## LaIr3Sn2 (P6/mmm)
r2SCAN results
N_5d(EF) of La in states/(eV·La atom): 0.46
N_4f(EF) of La in states/(eV·La atom): 0.060
N_5d(EF) of Ir in states/(eV·Ir atom): 0.42
N_5s(EF) of Sn in states/(eV·Sn atom): 0.060
N_5p(EF) of Sn in states/(eV·Sn atom): 0.27

## tetragonal Zr2RhZn2In6 (No. 123)
r2SCAN results
Im ε_inter at ħω = 3 eV: 16
Im ε_inter at ħω = 5 eV: 11

## orthorhombic GdY2Mg3ZnTl2 (No. 38)
r2SCAN results
number of electrons in occupied 5d states per Gd atom: 2.3
centre of gravity of the occupied Gd 5d states with respect to the Fermi energy: -1.53 eV
number of electrons in occupied 4f states per Gd atom: 7.0
centre of gravity of the occupied Gd 4f states with respect to the Fermi energy: -5.63 eV
number of electrons in occupied 4d states per Y atom: 2.2
centre of gravity of the occupied Y 4d states with respect to the Fermi energy: -1.49 eV

## orthorhombic zinc sulfate (No. 63)
HSE06 results
calculated Eg^dir: 6.30 eV
calculated energy gap including spin-orbit interaction: 5.89 eV

## rhombohedral Zr2Ru3Sb2 (No. 160)
r2SCAN results
average Bader volume of Zr: 13.7 Å³
average Bader volume of Ru: 19.1 Å³
average Bader volume of Sb: 22.0 Å³

## orthorhombic Cu3GeF8 (No. 21)
r2SCAN+U results
first-neighbor distance r(Ge–F): 1.80 angstrom
first-neighbor distance r(Cu–F): 1.90 angstrom

## monoclinic BaCaVO(PO4)2 (No. 14)
r2SCAN+U results
me* (DOS): 11 mₑ
effective DOS Nc (T = 300 K): 8.6e+20 cm⁻³
E(next same-spin CB) − E(lowest CB): 0.00 eV
energy distance to the bottom of the conduction band of opposite spin: 0.75 eV
effective mass of holes: 26 mₑ
density-of-states mass md* for holes: 9.7 mₑ

## triclinic Ag2MnAuCl8 (No. 2)
r2SCAN+U results
calculated Eg^dir: 0.34 eV
calculated energy gap including spin-orbit interaction: 0.26 eV

## cubic Pd7Ag (No. 225)
r2SCAN results
mean atoms-in-molecules (AIM) charge on Pd: -0.02 e
mean atoms-in-molecules (AIM) charge on Ag: 0.17 e

## orthorhombic HoMnB4 (No. 55)
r2SCAN results
K0: 195 GPa

## cubic Pt4Sn12Bi (No. 204)
r2SCAN results
bare conduction-electron plasma energy Ep: 4.25 eV
energy of the lowest-lying plasmon: 14.51 eV
−Re(ε)/Im(ε) at a wavelength of 633 nm: 0.53
absorptance averaged over the solar spectrum in the opaque limit: 27 %
light transmittance τv of a 10 nm layer: 21 %
absorptive part ε2 of the interband dielectric function averaged from 800 to 2500 nm: 72

## paraelectric hexagonal YGaO3
r2SCAN results
mean atomic volume: 12.4 Å³/atom

## monoclinic FrAgPS3 (No. 12)
r2SCAN+rVV10 shifted to the HSE06 gap results
n(0): 2.13
optical dielectric constant: 4.52
refractive index at 589 nm: 2.21
birefringence Δn at long wavelengths: 0.069
refractive-index anisotropy at 589 nm: 0.081
Abbe value: 18

## tetragonal VNi2Ir (No. 119)
r2SCAN results
remark: metallic, and in good metals electrons carry most of the heat
Pugh's ratio B/G: 2.27
vl: 5.88 km s⁻¹
shear-wave speed cs: 3.10 km s⁻¹
average sound speed v_avg: 3.47 km s⁻¹
Debye temperature: 451 K
κ_min: 1.3 W m⁻¹ K⁻¹

## tetragonal Ba2Pd4ZnSb3 (No. 115)
r2SCAN results
average Bader volume of Ba: 25.7 Å³
average Bader volume of Pd: 22.5 Å³
average Bader volume of Zn: 16.9 Å³
average Bader volume of Sb: 26.0 Å³

## monoclinic Dy4N2Te3 (No. 14)
r2SCAN+rVV10 shifted to the HSE06 gap results
n(0): 2.75
optical dielectric constant: 7.54
refractive index at 589 nm: 3.04
birefringence Δn at long wavelengths: 0.152
refractive-index anisotropy at 589 nm: 0.247
threshold energy for direct absorption of 1 per micrometer: 2.58 eV